DFT results

crystal	symmetry	functional	reflectance (450 nm) [%]	reflectance (550 nm) [%]	reflectance (633 nm) [%]	reflectance (650 nm) [%]
MgSn	Amm2	DFT (r2SCAN)	75	78	83	84